DFT results

Task: estimate the DFT-r2SCAN result for Li3SbS3 in Pna21.
Answer: powder SHG coefficient 2.32 pm/V, maximum second-order NLO coefficient d for co-polarized fundamental and SH waves 3.89 pm/V and Miller coefficient 0.035 pm/V